According to DFT (LDA), a Ga dopant on a Ti site in ordered Zr0.5Ti0.5Te2 (space group P2/m, monoclinic) (substituted fraction x = 1/4) has a density of states within about 0.4 eV of the Fermi level of 0.449 states/eV per atom.